Computed values

[GGA-PBEsol] Pd9MgZn2 (space group P-3m1): electronic density of states near the Fermi level (within about 0.4 eV) = 0.863 states/eV per atom, modulus of rigidity (Hill average) = 44.61 GPa, polycrystalline Young's modulus (Hill) = 123.2 GPa, max. Γ phonon freq. (computed cell) = 281.9 cm-1, energy relative to the composition-weighted average of Pd3Zn and Pd3Mg in their Pm-3m forms = 2.123 meV atom⁻¹, Poisson's ratio (Hill) = 0.381
[HSE06 hybrid DFT] FeNi2MgN (space group P4/mmm, no. 123): electronic density of states near the Fermi level (within about 0.4 eV) = 0.272 states/eV per atom, spin polarisation near the Fermi level = -8.85 %, maximum local spin moment = 2.763 Bohr magnetons
[BEEF-vdW] BaZrAu2Ga2 (space group Amm2, no. 38): electronic density of states near the Fermi level (within about 0.4 eV) = 0.480 states/eV per atom
[r2SCAN meta-GGA] Ti2NiPd2 (space group Cm, no. 8) (remark: doubtful: it relaxed to a cell whose proportions differ from the given one's by over 8%): electronic density of states near the Fermi level (within about 0.4 eV) = 0.770 states/eV per atom, modulus of rigidity (Hill average) = 43.03 GPa, polycrystalline Young's modulus (Hill) = 119.1 GPa, max. Γ phonon freq. (computed cell) = 296.5 cm-1, energy relative to the composition-weighted average of Ti2Ni3 and Ti2Pd3 in their C2/m forms = 21.35 meV atom⁻¹, Poisson's ratio (Hill) = 0.384
[GGA-PBEsol] Ba3CaZn4Ge4 (space group C2/m): electronic density of states near the Fermi level (within about 0.4 eV) = 0.352 states/eV per atom, modulus of rigidity (Hill average) = 31.21 GPa, polycrystalline Young's modulus (Hill) = 76.93 GPa, max. Γ phonon freq. (computed cell) = 213.8 cm-1, energy relative to the composition-weighted average of BaZnGe and CaZnGe in their P63/mmc forms = 16.00 meV atom⁻¹, Poisson's ratio (Hill) = 0.232
[r2SCAN meta-GGA] Sn7Ge3PbSi (space group P3m1, no. 156), external pressure of 4.5 GPa: electronic density of states near the Fermi level (within about 0.4 eV) = 0.057 states/eV per atom
[r2SCAN-L] Sc4HfTiIr6 (space group C2/m, no. 12): electronic density of states near the Fermi level (within about 0.4 eV) = 0.499 states/eV per atom
[HSE06 hybrid DFT] Sc2TaTi3Fe6 (space group I4mm, no. 107): electronic density of states near the Fermi level (within about 0.4 eV) = 0.176 states/eV per atom, energy relative to the composition-weighted average of ScTi2Fe3 and ScTa2Fe3 in their P4/mmm forms = -3.867 meV atom⁻¹
[r2SCAN meta-GGA] Ba2SrLa3Ca6 (space group I4mm, no. 107): electronic density of states near the Fermi level (within about 0.4 eV) = 1.418 states/eV per atom
[WC] Mg2CoZn2Cu (space group C2/m, no. 12): electronic density of states near the Fermi level (within about 0.4 eV) = 0.467 states/eV per atom
[HSEsol] Ca8SnGeP2 (space group I4/mmm), at 3 GPa: electronic density of states near the Fermi level (within about 0.4 eV) = 0.313 states/eV per atom
[optB88-vdW] La3Bi6SbAs2 (space group C2/m, no. 12), +1% (010) biaxial strain, out-of-plane dimension fixed: electronic density of states near the Fermi level (within about 0.4 eV) = 0.602 states/eV per atom